Simulation summary

γ′-AlCu<sub>3</sub> by PBEsol+D3(BJ) -> near-Fermi-level density of states (DOS, window half-width ≈ 0.2 eV) 0.329 states/eV per atom
titanium(III) nitride (110) surface, 9.0 Å film by DFT-PBE -> near-Fermi-level density of states (DOS, window half-width ≈ 0.2 eV) 0.397 states/eV per atom
1T-titanium(IV) telluride, nanosheet, 2 layers by DFT (LDA) -> near-Fermi-level density of states (DOS, window half-width ≈ 0.2 eV) 0.466 states/eV per atom
PdTeSe (010) surface (space group P2<sub>1</sub>/c), 12.8 Å film by DFT (r2SCAN) -> near-Fermi-level density of states (DOS, window half-width ≈ 0.2 eV) 0.595 states/eV per atom